{"compound": "copper–rhenium neutral-atom pair in isolation", "system": "most stable electronic state found", "method": "scalar-relativistic r2SCAN", "energy difference ΔE between the second-lowest and lowest electronic configurations found at a separation of 2 Å [eV]": 0.39, "energy difference ΔE between the second-lowest and lowest electronic configurations found at a separation of 2.2 Å [eV]": 0.51}
{"compound": "aluminum–indium neutral-atom pair in isolation", "system": "most stable electronic state found", "method": "scalar-relativistic r2SCAN", "energy difference ΔE between the second-lowest and lowest electronic configurations found at a separation of 0.3 Å [eV]": 0.42, "energy difference ΔE between the second-lowest and lowest electronic configurations found at a separation of 0.8 Å [eV]": 0.53, "energy difference ΔE between the second-lowest and lowest electronic configurations found at a separation of 0.9 Å [eV]": 0.52, "energy difference ΔE between the second-lowest and lowest electronic configurations found at a separation of 1.1 Å [eV]": 0.33, "energy difference ΔE between the second-lowest and lowest electronic configurations found at a separation of 1.2 Å [eV]": 0.57, "energy difference ΔE between the second-lowest and lowest electronic configurations found at a separation of 1.3 Å [eV]": 0.76}
{"compound": "calcium–ruthenium neutral-atom pair in isolation", "system": "most stable electronic state found", "method": "scalar-relativistic r2SCAN", "energy difference ΔE between the second-lowest and lowest electronic configurations found at a separation of 0.25 Å [eV]": 0.46, "energy difference ΔE between the second-lowest and lowest electronic configurations found at a separation of 0.3 Å [eV]": 0.11, "energy difference ΔE between the second-lowest and lowest electronic configurations found at a separation of 0.35 Å [eV]": 0.86, "energy difference ΔE between the second-lowest and lowest electronic configurations found at a separation of 1.6 Å [eV]": 0.72, "energy difference ΔE between the second-lowest and lowest electronic configurations found at a separation of 1.8 Å [eV]": 0.30, "energy difference ΔE between the second-lowest and lowest electronic configurations found at a separation of 2 Å [eV]": 0.62}
{"compound": "phosphorus–argon neutral-atom pair in isolation", "system": "most stable electronic state found", "method": "scalar-relativistic r2SCAN", "energy difference ΔE between the second-lowest and lowest electronic configurations found at a separation of 0.15 Å [eV]": 0.10, "energy difference ΔE between the second-lowest and lowest electronic configurations found at a separation of 0.2 Å [eV]": 0.54, "energy difference ΔE between the second-lowest and lowest electronic configurations found at a separation of 0.25 Å [eV]": 0.49, "energy difference ΔE between the second-lowest and lowest electronic configurations found at a separation of 0.3 Å [eV]": 0.44, "energy difference ΔE between the second-lowest and lowest electronic configurations found at a separation of 0.7 Å [eV]": 0.15, "energy difference ΔE between the second-lowest and lowest electronic configurations found at a separation of 0.8 Å [eV]": 0.18}
{"compound": "cadmium–tin neutral-atom pair in isolation", "system": "most stable electronic state found", "method": "scalar-relativistic r2SCAN", "energy difference ΔE between the second-lowest and lowest electronic configurations found at a separation of 2.2 Å [eV]": 0.99, "energy difference ΔE between the second-lowest and lowest electronic configurations found at a separation of 2.6 Å [eV]": 0.85}
{"compound": "system of two uncharged Zr atoms in free space", "system": "most stable electronic state found", "method": "scalar-relativistic r2SCAN", "remark": "the basis may hold a barely bound electron too tightly", "energy difference ΔE between the second-lowest and lowest electronic configurations found at a separation of 0.35 Å [eV]": 0.67}
{"compound": "beryllium–phosphorus neutral-atom pair in isolation", "system": "most stable electronic state found", "method": "scalar-relativistic r2SCAN", "energy difference ΔE between the second-lowest and lowest electronic configurations found at a separation of 1.3 Å [eV]": 0.40, "energy difference ΔE between the second-lowest and lowest electronic configurations found at a separation of 1.4 Å [eV]": 0.20, "energy difference ΔE between the second-lowest and lowest electronic configurations found at a separation of 1.5 Å [eV]": 0.69, "energy difference ΔE between the second-lowest and lowest electronic configurations found at a separation of 1.6 Å [eV]": 0.81, "energy difference ΔE between the second-lowest and lowest electronic configurations found at a separation of 1.8 Å [eV]": 0.20}
{"compound": "silver–tantalum neutral-atom pair in isolation", "system": "most stable electronic state found", "method": "scalar-relativistic r2SCAN", "energy difference ΔE between the second-lowest and lowest electronic configurations found at a separation of 1 Å [eV]": 0.67, "energy difference ΔE between the second-lowest and lowest electronic configurations found at a separation of 1.1 Å [eV]": 0.32, "energy difference ΔE between the second-lowest and lowest electronic configurations found at a separation of 1.2 Å [eV]": 0.04, "energy difference ΔE between the second-lowest and lowest electronic configurations found at a separation of 1.3 Å [eV]": 0.35, "energy difference ΔE between the second-lowest and lowest electronic configurations found at a separation of 1.4 Å [eV]": 0.57, "energy difference ΔE between the second-lowest and lowest electronic configurations found at a separation of 1.5 Å [eV]": 0.54}
{"compound": "an isolated pair of neutral Li and Ba atoms", "system": "lowest electronic state found", "method": "scalar-relativistic r2SCAN", "energy difference ΔE between the second-lowest and lowest electronic configurations found at a separation of 1.3 Å [eV]": 0.90, "energy difference ΔE between the second-lowest and lowest electronic configurations found at a separation of 1.4 Å [eV]": 0.84, "energy difference ΔE between the second-lowest and lowest electronic configurations found at a separation of 1.5 Å [eV]": 0.79, "energy difference ΔE between the second-lowest and lowest electronic configurations found at a separation of 1.6 Å [eV]": 0.75, "energy difference ΔE between the second-lowest and lowest electronic configurations found at a separation of 1.8 Å [eV]": 0.66, "energy difference ΔE between the second-lowest and lowest electronic configurations found at a separation of 2 Å [eV]": 0.53}
{"compound": "xenon–barium neutral-atom pair in isolation", "system": "most stable electronic state found", "method": "scalar-relativistic r2SCAN", "energy difference ΔE between the second-lowest and lowest electronic configurations found at a separation of 2.2 Å [eV]": 0.47, "energy difference ΔE between the second-lowest and lowest electronic configurations found at a separation of 2.4 Å [eV]": 0.47, "energy difference ΔE between the second-lowest and lowest electronic configurations found at a separation of 2.6 Å [eV]": 0.45, "energy difference ΔE between the second-lowest and lowest electronic configurations found at a separation of 2.8 Å [eV]": 0.43, "energy difference ΔE between the second-lowest and lowest electronic configurations found at a separation of 3 Å [eV]": 0.41, "energy difference ΔE between the second-lowest and lowest electronic configurations found at a separation of 3.25 Å [eV]": 0.40}
{"compound": "scandium–iridium neutral-atom pair in isolation", "system": "most stable electronic state found", "method": "scalar-relativistic r2SCAN", "energy difference ΔE between the second-lowest and lowest electronic configurations found at a separation of 0.3 Å [eV]": 0.44, "energy difference ΔE between the second-lowest and lowest electronic configurations found at a separation of 0.35 Å [eV]": 0.63, "energy difference ΔE between the second-lowest and lowest electronic configurations found at a separation of 0.4 Å [eV]": 0.83, "energy difference ΔE between the second-lowest and lowest electronic configurations found at a separation of 0.45 Å [eV]": 0.75, "energy difference ΔE between the second-lowest and lowest electronic configurations found at a separation of 0.5 Å [eV]": 0.01, "energy difference ΔE between the second-lowest and lowest electronic configurations found at a separation of 0.6 Å [eV]": 0.88}
{"compound": "an isolated pair of neutral H and Ti atoms", "system": "lowest electronic state found", "method": "scalar-relativistic r2SCAN", "energy difference ΔE between the second-lowest and lowest electronic configurations found at a separation of 0.05 Å [eV]": 0.18, "energy difference ΔE between the second-lowest and lowest electronic configurations found at a separation of 0.07 Å [eV]": 0.33, "energy difference ΔE between the second-lowest and lowest electronic configurations found at a separation of 0.1 Å [eV]": 0.59, "energy difference ΔE between the second-lowest and lowest electronic configurations found at a separation of 0.125 Å [eV]": 0.83, "energy difference ΔE between the second-lowest and lowest electronic configurations found at a separation of 0.2 Å [eV]": 0.03, "energy difference ΔE between the second-lowest and lowest electronic configurations found at a separation of 0.25 Å [eV]": 0.31}
{"compound": "potassium–tungsten neutral-atom pair in isolation", "system": "most stable electronic state found", "method": "scalar-relativistic r2SCAN", "energy difference ΔE between the second-lowest and lowest electronic configurations found at a separation of 0.35 Å [eV]": 0.45, "energy difference ΔE between the second-lowest and lowest electronic configurations found at a separation of 0.6 Å [eV]": 0.23, "energy difference ΔE between the second-lowest and lowest electronic configurations found at a separation of 0.7 Å [eV]": 0.09, "energy difference ΔE between the second-lowest and lowest electronic configurations found at a separation of 0.9 Å [eV]": 0.56, "energy difference ΔE between the second-lowest and lowest electronic configurations found at a separation of 1 Å [eV]": 0.03, "energy difference ΔE between the second-lowest and lowest electronic configurations found at a separation of 1.1 Å [eV]": 0.07}
{"compound": "carbon–oxygen neutral-atom pair in isolation", "system": "most stable electronic state found", "method": "scalar-relativistic r2SCAN", "energy difference ΔE between the second-lowest and lowest electronic configurations found at a separation of 0.05 Å [eV]": 0.33, "energy difference ΔE between the second-lowest and lowest electronic configurations found at a separation of 0.07 Å [eV]": 0.80, "energy difference ΔE between the second-lowest and lowest electronic configurations found at a separation of 0.125 Å [eV]": 0.89, "energy difference ΔE between the second-lowest and lowest electronic configurations found at a separation of 0.15 Å [eV]": 0.56, "energy difference ΔE between the second-lowest and lowest electronic configurations found at a separation of 0.2 Å [eV]": 0.13, "energy difference ΔE between the second-lowest and lowest electronic configurations found at a separation of 0.25 Å [eV]": 0.10}
{"compound": "strontium–indium neutral-atom pair in isolation", "system": "most stable electronic state found", "method": "scalar-relativistic r2SCAN", "energy difference ΔE between the second-lowest and lowest electronic configurations found at a separation of 1.3 Å [eV]": 0.28, "energy difference ΔE between the second-lowest and lowest electronic configurations found at a separation of 1.4 Å [eV]": 0.19, "energy difference ΔE between the second-lowest and lowest electronic configurations found at a separation of 1.5 Å [eV]": 0.09, "energy difference ΔE between the second-lowest and lowest electronic configurations found at a separation of 1.8 Å [eV]": 0.21, "energy difference ΔE between the second-lowest and lowest electronic configurations found at a separation of 2 Å [eV]": 0.47, "energy difference ΔE between the second-lowest and lowest electronic configurations found at a separation of 2.2 Å [eV]": 0.79}
{"compound": "chlorine–rhodium neutral-atom pair in isolation", "system": "most stable electronic state found", "method": "scalar-relativistic r2SCAN", "energy difference ΔE between the second-lowest and lowest electronic configurations found at a separation of 1.2 Å [eV]": 0.60, "energy difference ΔE between the second-lowest and lowest electronic configurations found at a separation of 1.3 Å [eV]": 0.84, "energy difference ΔE between the second-lowest and lowest electronic configurations found at a separation of 1.4 Å [eV]": 0.87, "energy difference ΔE between the second-lowest and lowest electronic configurations found at a separation of 1.5 Å [eV]": 0.75, "energy difference ΔE between the second-lowest and lowest electronic configurations found at a separation of 1.6 Å [eV]": 0.56, "energy difference ΔE between the second-lowest and lowest electronic configurations found at a separation of 1.8 Å [eV]": 0.15}
{"compound": "calcium–zirconium neutral-atom pair in isolation", "system": "most stable electronic state found", "method": "scalar-relativistic r2SCAN", "energy difference ΔE between the second-lowest and lowest electronic configurations found at a separation of 0.25 Å [eV]": 0.03, "energy difference ΔE between the second-lowest and lowest electronic configurations found at a separation of 0.3 Å [eV]": 0.05, "energy difference ΔE between the second-lowest and lowest electronic configurations found at a separation of 0.35 Å [eV]": 0.28, "energy difference ΔE between the second-lowest and lowest electronic configurations found at a separation of 0.4 Å [eV]": 0.41, "energy difference ΔE between the second-lowest and lowest electronic configurations found at a separation of 0.45 Å [eV]": 0.45, "energy difference ΔE between the second-lowest and lowest electronic configurations found at a separation of 0.5 Å [eV]": 0.91}
{"compound": "an isolated pair of neutral Y and Nb atoms", "system": "lowest electronic state found", "method": "scalar-relativistic r2SCAN", "energy difference ΔE between the second-lowest and lowest electronic configurations found at a separation of 1.6 Å [eV]": 0.56, "energy difference ΔE between the second-lowest and lowest electronic configurations found at a separation of 1.8 Å [eV]": 0.54, "energy difference ΔE between the second-lowest and lowest electronic configurations found at a separation of 2 Å [eV]": 0.17, "energy difference ΔE between the second-lowest and lowest electronic configurations found at a separation of 2.2 Å [eV]": 0.15}
{"compound": "nickel–cadmium neutral-atom pair in isolation", "system": "most stable electronic state found", "method": "scalar-relativistic r2SCAN", "energy difference ΔE between the second-lowest and lowest electronic configurations found at a separation of 0.3 Å [eV]": 0.98, "energy difference ΔE between the second-lowest and lowest electronic configurations found at a separation of 0.5 Å [eV]": 0.56, "energy difference ΔE between the second-lowest and lowest electronic configurations found at a separation of 0.8 Å [eV]": 0.23, "energy difference ΔE between the second-lowest and lowest electronic configurations found at a separation of 0.9 Å [eV]": 0.47, "energy difference ΔE between the second-lowest and lowest electronic configurations found at a separation of 1 Å [eV]": 0.09, "energy difference ΔE between the second-lowest and lowest electronic configurations found at a separation of 1.1 Å [eV]": 0.27}
{"compound": "hydrogen–antimony neutral-atom pair in isolation", "system": "most stable electronic state found", "method": "scalar-relativistic r2SCAN", "energy difference ΔE between the second-lowest and lowest electronic configurations found at a separation of 0.05 Å [eV]": 0.17, "energy difference ΔE between the second-lowest and lowest electronic configurations found at a separation of 0.07 Å [eV]": 0.21, "energy difference ΔE between the second-lowest and lowest electronic configurations found at a separation of 0.1 Å [eV]": 0.32, "energy difference ΔE between the second-lowest and lowest electronic configurations found at a separation of 0.125 Å [eV]": 0.37, "energy difference ΔE between the second-lowest and lowest electronic configurations found at a separation of 0.15 Å [eV]": 0.37, "energy difference ΔE between the second-lowest and lowest electronic configurations found at a separation of 0.2 Å [eV]": 0.44}
{"compound": "an isolated pair of neutral Li and Y atoms", "system": "lowest electronic state found", "method": "scalar-relativistic r2SCAN", "energy difference ΔE between the second-lowest and lowest electronic configurations found at a separation of 1.4 Å [eV]": 0.74, "energy difference ΔE between the second-lowest and lowest electronic configurations found at a separation of 1.5 Å [eV]": 0.69, "energy difference ΔE between the second-lowest and lowest electronic configurations found at a separation of 1.6 Å [eV]": 0.67, "energy difference ΔE between the second-lowest and lowest electronic configurations found at a separation of 1.8 Å [eV]": 0.67, "energy difference ΔE between the second-lowest and lowest electronic configurations found at a separation of 2 Å [eV]": 0.75, "energy difference ΔE between the second-lowest and lowest electronic configurations found at a separation of 2.2 Å [eV]": 0.65}
{"compound": "bromine–krypton neutral-atom pair in isolation", "system": "most stable electronic state found", "method": "scalar-relativistic r2SCAN", "energy difference ΔE between the second-lowest and lowest electronic configurations found at a separation of 2.8 Å [eV]": 0.71, "energy difference ΔE between the second-lowest and lowest electronic configurations found at a separation of 3 Å [eV]": 0.42}
{"compound": "molybdenum–platinum neutral-atom pair in isolation", "system": "most stable electronic state found", "method": "scalar-relativistic r2SCAN", "energy difference ΔE between the second-lowest and lowest electronic configurations found at a separation of 0.9 Å [eV]": 0.30, "energy difference ΔE between the second-lowest and lowest electronic configurations found at a separation of 1 Å [eV]": 0.46, "energy difference ΔE between the second-lowest and lowest electronic configurations found at a separation of 1.1 Å [eV]": 0.18, "energy difference ΔE between the second-lowest and lowest electronic configurations found at a separation of 1.2 Å [eV]": 0.16, "energy difference ΔE between the second-lowest and lowest electronic configurations found at a separation of 1.3 Å [eV]": 0.13, "energy difference ΔE between the second-lowest and lowest electronic configurations found at a separation of 1.4 Å [eV]": 0.20}
{"compound": "argon–tantalum neutral-atom pair in isolation", "system": "most stable electronic state found", "method": "scalar-relativistic r2SCAN", "energy difference ΔE between the second-lowest and lowest electronic configurations found at a separation of 3 Å [eV]": 0.16, "energy difference ΔE between the second-lowest and lowest electronic configurations found at a separation of 3.25 Å [eV]": 0.09, "energy difference ΔE between the second-lowest and lowest electronic configurations found at a separation of 3.5 Å [eV]": 0.05}
{"compound": "an isolated pair of neutral Xe and Bi atoms", "system": "lowest electronic state found", "method": "scalar-relativistic r2SCAN", "energy difference ΔE between the second-lowest and lowest electronic configurations found at a separation of 3 Å [eV]": 0.55}
{"compound": "lanthanum–tungsten neutral-atom pair in isolation", "system": "most stable electronic state found", "method": "scalar-relativistic r2SCAN", "energy difference ΔE between the second-lowest and lowest electronic configurations found at a separation of 1.3 Å [eV]": 0.39, "energy difference ΔE between the second-lowest and lowest electronic configurations found at a separation of 1.4 Å [eV]": 0.38, "energy difference ΔE between the second-lowest and lowest electronic configurations found at a separation of 1.5 Å [eV]": 0.93, "energy difference ΔE between the second-lowest and lowest electronic configurations found at a separation of 1.8 Å [eV]": 0.04, "energy difference ΔE between the second-lowest and lowest electronic configurations found at a separation of 2 Å [eV]": 0.60, "energy difference ΔE between the second-lowest and lowest electronic configurations found at a separation of 2.2 Å [eV]": 0.61}
{"compound": "an isolated pair of neutral In and Lu atoms", "system": "lowest electronic state found", "method": "scalar-relativistic r2SCAN", "energy difference ΔE between the second-lowest and lowest electronic configurations found at a separation of 0.9 Å [eV]": 0.64, "energy difference ΔE between the second-lowest and lowest electronic configurations found at a separation of 1 Å [eV]": 0.35, "energy difference ΔE between the second-lowest and lowest electronic configurations found at a separation of 1.1 Å [eV]": 0.13, "energy difference ΔE between the second-lowest and lowest electronic configurations found at a separation of 1.2 Å [eV]": 0.34, "energy difference ΔE between the second-lowest and lowest electronic configurations found at a separation of 1.3 Å [eV]": 0.33, "energy difference ΔE between the second-lowest and lowest electronic configurations found at a separation of 1.4 Å [eV]": 0.16}
{"compound": "zirconium–tin neutral-atom pair in isolation", "system": "most stable electronic state found", "method": "scalar-relativistic r2SCAN", "energy difference ΔE between the second-lowest and lowest electronic configurations found at a separation of 1.4 Å [eV]": 0.10, "energy difference ΔE between the second-lowest and lowest electronic configurations found at a separation of 1.5 Å [eV]": 0.42, "energy difference ΔE between the second-lowest and lowest electronic configurations found at a separation of 1.6 Å [eV]": 0.82, "energy difference ΔE between the second-lowest and lowest electronic configurations found at a separation of 1.8 Å [eV]": 0.41, "energy difference ΔE between the second-lowest and lowest electronic configurations found at a separation of 2 Å [eV]": 0.22, "energy difference ΔE between the second-lowest and lowest electronic configurations found at a separation of 2.2 Å [eV]": 0.21}
{"compound": "system of two uncharged Ir atoms in free space", "system": "most stable electronic state found", "method": "scalar-relativistic r2SCAN", "energy difference ΔE between the second-lowest and lowest electronic configurations found at a separation of 0.5 Å [eV]": 0.27, "energy difference ΔE between the second-lowest and lowest electronic configurations found at a separation of 0.6 Å [eV]": 0.31, "energy difference ΔE between the second-lowest and lowest electronic configurations found at a separation of 0.7 Å [eV]": 0.03, "energy difference ΔE between the second-lowest and lowest electronic configurations found at a separation of 0.8 Å [eV]": 0.18, "energy difference ΔE between the second-lowest and lowest electronic configurations found at a separation of 0.9 Å [eV]": 0.01, "energy difference ΔE between the second-lowest and lowest electronic configurations found at a separation of 1 Å [eV]": 0.06}
{"compound": "lithium–tantalum neutral-atom pair in isolation", "system": "most stable electronic state found", "method": "scalar-relativistic r2SCAN", "energy difference ΔE between the second-lowest and lowest electronic configurations found at a separation of 2.2 Å [eV]": 0.49}
{"compound": "an isolated pair of neutral S and V atoms", "system": "lowest electronic state found", "method": "scalar-relativistic r2SCAN", "energy difference ΔE between the second-lowest and lowest electronic configurations found at a separation of 0.2 Å [eV]": 0.09, "energy difference ΔE between the second-lowest and lowest electronic configurations found at a separation of 0.25 Å [eV]": 0.13, "energy difference ΔE between the second-lowest and lowest electronic configurations found at a separation of 0.45 Å [eV]": 0.26, "energy difference ΔE between the second-lowest and lowest electronic configurations found at a separation of 0.5 Å [eV]": 0.70, "energy difference ΔE between the second-lowest and lowest electronic configurations found at a separation of 0.7 Å [eV]": 0.38, "energy difference ΔE between the second-lowest and lowest electronic configurations found at a separation of 0.8 Å [eV]": 0.32}
{"compound": "technetium–mercury neutral-atom pair in isolation", "system": "most stable electronic state found", "method": "scalar-relativistic r2SCAN", "energy difference ΔE between the second-lowest and lowest electronic configurations found at a separation of 1.5 Å [eV]": 0.07, "energy difference ΔE between the second-lowest and lowest electronic configurations found at a separation of 1.6 Å [eV]": 0.02, "energy difference ΔE between the second-lowest and lowest electronic configurations found at a separation of 1.8 Å [eV]": 0.27, "energy difference ΔE between the second-lowest and lowest electronic configurations found at a separation of 2 Å [eV]": 0.06, "energy difference ΔE between the second-lowest and lowest electronic configurations found at a separation of 2.2 Å [eV]": 0.33, "energy difference ΔE between the second-lowest and lowest electronic configurations found at a separation of 2.4 Å [eV]": 0.25}